First-principles data

PET-MAD-S 1.6 (machine-learned potential) run on Zr3Hf3GeSi2 (P-62m) finished: average volume per atom = 19.6 Å^3/atom